BiGaPt2Zr2 [I-42d, #122], (112) face, top layer GaBi, then Pt, from the bulk band edges | DFT-HSE06 | ionization potential 5.17 eV